First-principles data

Within PBEsol on r²SCAN geometries, the recoil ejection of SiCl from the surface of Cl-modified Si(100) (1.7 Cl atoms/nm² added to the clean p(2×2) buckled-dimer surface) (T = 0 K, supercell area 1.18 nm², outward normal recoil of the whole SiCl species, with its Si atom 1.93 Å deeper than the topmost atom and 3 Si–Si bonds to the surface) (remark: the same calculation in r2SCAN missed its lab check on differences between elements' cohesive energies) is found to have an E_removal (neutral SiCl to infinite separation, unrelaxed) of 5.87 eV.